{"formula": "monoclinic Ca2AgTaO6", "sg": "P21/m, No. 11", "case": "conduction electrons", "xc": "HSE06 + spin-orbit coupling", "maximum PF/τ at 300 K [×10¹⁰ W/(m K² s)]": 7.4, "maximum PF/τ at 600 K [×10¹⁰ W/(m K² s)]": 21, "maximum PF/τ at 900 K [×10¹⁰ W/(m K² s)]": 32}
{"formula": "hexagonal BiTeCl", "sg": "P63mc, No. 186", "case": "holes in the valence band", "xc": "r²SCAN + spin-orbit coupling", "remark": "The undoped crystal's own electrons and holes change the coefficient by 10 μV/K or more up to 10¹⁸ per cm³ at 600 K and up to 10¹⁹ at 900 K, and the second set's often at heavier doping and lower temperature too. Those values, of which some even have their sign reversed, hang on the gap, and on giving electrons and holes the same relaxation time. r2SCAN usually makes a gap too narrow. HSE06 gives these bands a gap of 0.78 eV", "maximum PF/τ at 300 K [×10¹⁰ W/(m K² s)]": 2.4, "maximum PF/τ at 600 K [×10¹⁰ W/(m K² s)]": 9.2, "maximum PF/τ at 900 K [×10¹⁰ W/(m K² s)]": 19}
{"formula": "rock salt SrO", "sg": "Fm-3m, No. 225", "case": "holes in the valence band", "xc": "HSE06 + spin-orbit coupling", "maximum PF/τ at 300 K [×10¹⁰ W/(m K² s)]": 50, "maximum PF/τ at 600 K [×10¹⁰ W/(m K² s)]": 120, "maximum PF/τ at 900 K [×10¹⁰ W/(m K² s)]": 160}
{"formula": "rhombohedral BaSrS2", "sg": "R-3m, No. 166", "case": "holes in the valence band", "xc": "r²SCAN + spin-orbit coupling", "(S²σ/τ)_max at T = 300 K subject to abs(S) ≥ 100 μV/K [×10¹⁰ W/(m K² s)]": 14}
{"formula": "orthorhombic InI", "sg": "Cmcm, No. 63", "case": "conduction electrons", "xc": "HSE06 + spin-orbit coupling", "(S²σ/τ)_max at T = 300 K subject to abs(S) ≥ 100 μV/K [×10¹⁰ W/(m K² s)]": 4.2, "(S²σ/τ)_max at T = 600 K subject to abs(S) ≥ 100 μV/K [×10¹⁰ W/(m K² s)]": 13, "(S²σ/τ)_max at T = 900 K subject to abs(S) ≥ 100 μV/K [×10¹⁰ W/(m K² s)]": 67}
{"formula": "hexagonal SrBi2O6", "sg": "P63/mcm, No. 193", "case": "conduction electrons", "xc": "r²SCAN + spin-orbit coupling", "maximum PF/τ at 300 K [×10¹⁰ W/(m K² s)]": 2.6, "maximum PF/τ at 600 K [×10¹⁰ W/(m K² s)]": 7.4, "maximum PF/τ at 900 K [×10¹⁰ W/(m K² s)]": 13}
{"formula": "Ru2HfSi", "sg": "Fm-3m", "case": "holes", "xc": "r²SCAN + spin-orbit coupling", "remark": "The undoped crystal's own electrons and holes change the coefficient by 10 μV/K or more up to 10¹⁹ per cm³ at 600 K and up to 10¹⁹ at 900 K, and the second set's often at heavier doping and lower temperature too. Those values hang on the gap, and on giving electrons and holes the same relaxation time. HSE06 gives these bands a gap of 0.80 eV", "maximum PF/τ at 300 K [×10¹⁰ W/(m K² s)]": 4.7, "maximum PF/τ at 600 K [×10¹⁰ W/(m K² s)]": 14, "maximum PF/τ at 900 K [×10¹⁰ W/(m K² s)]": 25}
{"formula": "SrCa2(PO4)2", "sg": "R-3m", "case": "holes", "xc": "r²SCAN + spin-orbit coupling", "maximum PF/τ at 300 K [×10¹⁰ W/(m K² s)]": 18, "maximum PF/τ at 600 K [×10¹⁰ W/(m K² s)]": 31, "maximum PF/τ at 900 K [×10¹⁰ W/(m K² s)]": 33}